Calculated properties

* *Ir(CH<sub>2</sub>CHCH<sub>2</sub>)<sub>2</sub> + *O → *Ir(CH<sub>2</sub>CHCH<sub>2</sub>) + *CH<sub>2</sub>CH(CH<sub>2</sub>)O on Ir(100): RPBE//rev-vdW-DF2 (remark: only an estimate, as no saddle converged) activation barrier from the separately adsorbed reactants 2.81 eV